Computed values

## VNiSi (F-43m), (110) surface, 5.7 Å film
PET-OMat-S (machine-learned potential) results
specific surface energy: 2.08 J m-2

## NiCu4La (Cmmm)
DFT (LDA) results
mean density of states in a window of roughly ±0.4 eV centred on EF: 0.516 states/eV per atom
energy of mixing ΔE_mix (reference states: LaNi5 and LaCu5, both in space group P6/mmm): -7.694 meV/atom

## SnGe2O6 (C2)
rigid-ion Morse (force field) results
G_VRH: 13.26 GPa
isotropic Young's modulus in the Voigt–Reuss–Hill (VRH) scheme: 25.59 GPa
maximum phonon frequency at Γ (simulation cell): 1013 1/cm
Poisson's ratio (Voigt–Reuss–Hill average): -0.035
longitudinal sound speed in the polycrystalline material: 2.655 km/s
vt (polycrystal): 1.909 km/s

## GaIn3TeSe3 (P3m1), Hg atom occupying an In lattice site (next to 1 In and 3 Te), 1-in-12 replacement
PBE+D3(BJ) results
a-axis length: 4.010 Å
cell length c: 16.73 Å
average distance from the impurity site to the 4 nearest atoms: 2.842 Å
relative change in mean atomic volume: -1.129 %

## (110)-oriented B1 aluminium nitride surface, 5.7 Å thick layer
PBE+D3(BJ) results
remark: doubtful: it includes the strain energy of another functional's geometry
specific surface energy: 3.66 J m-2

## delta-Al3Ni2 (P-3m1), (0001) surface, 4.9 Å film
PBE+D2 results
remark: doubtful
mean density of states in a window of roughly ±0.2 eV centred on EF: 0.398 states/eV per atom

## Mo3NbS7Se (P3m1), P atom occupying a S lattice site (site 6 of 7), 1-in-21 replacement
PBE+D3(BJ) results
mean density of states in a window of roughly ±0.4 eV centred on EF: 0.213 states/eV per atom

## (110)-oriented Al2AgNiRu surface (I4mm), 8.4 Å thick layer
DFT (PBEsol) results
E_vac − EF: 4.77 eV

## HfGeO4 (I41/a), neutral O interstitial, 24-atom cell
HSE06@PBE results
calculated max. energy gap near EF: 6.171 eV
calculated energy gap between occupied and unoccupied states: 6.171 eV

## Bi2Se (P-3m1), Mo atom occupying a Bi lattice site (site 2 of 4), with 4.17% molybdenum
DFT (r2SCAN) results
remark: doubtful
mean density of states in a window of roughly ±0.4 eV centred on EF: 0.455 states/eV per atom

## KAlTi2O6 (Amm2), (110) surface, 6.4 Å film
DFT (PBEsol) results
specific surface energy: 1.13 J m-2

## W4SeTe7 (Cm), neutral O interstitial defect, 24-atom simulation cell, with respect to the elemental phases
vdW-DF-cx results
remark: doubtful: it includes the strain energy of another functional's geometry
formation enthalpy: -1.31 eV